compound & symmetry & theory & remark & result \\
\hline
NiScThN₃ & Imm2 & r2SCAN+rVV10 & - & ρ 8.42 g/cm3; energy relative to competing phases 122 meV/atom; cohesive energy (E_coh) 6.36 eV atom⁻¹ \\
MgO: MgO with 3 N added, in charge state +1, structure b04638 & - & our DFT code (PBEsol) & - & energy difference ΔE with respect to the starting configuration -4.43 eV \\
H–Si–Si(O)–OH surface dimer under +1.5% strain & - & VASP (PBE, initial state) & - & O 1s core-level shift -0.41 eV; Si 2p binding energy shift of the right atom 0.50 eV \\
HgBe₂F₆ & C2/c & r2SCAN+rVV10 & or more & hole effective mass in the heaviest direction 50 m0 \\
TlBeF5 & I-4 & r2SCAN+rVV10 & - & enthalpy of formation -2.64 eV atom⁻¹ \\
CH₃SH at a Ge dimer site on +3%-strained Ge(100) & - & CCSD(T) embedded in MP2 & - & binding energy of the undissociated molecule 0.761 eV; hydrogen transfer barrier 0.180 eV; BE of the dissociated adsorbate 2.27 eV; energy gain from molecular to dissociative adsorption 1.51 eV \\
indium(III) arsenate & Cmcm & r2SCAN+rVV10 & - & electron density-of-states effective mass 0.30 m0; effective electron mass mn* in the direction of lowest mass 0.28 m0; electron effective mass in the heaviest direction 0.34 m0; vertical energy gap from the conduction band edge to the next band up 3.31 eV; valence-band DOS effective mass 2.29 m0; mh* along the lightest direction 0.94 m0 \\
La₃Al & Pm3̄m & r2SCAN+rVV10 & - & average volume per atom 30.4 Å³ per atom \\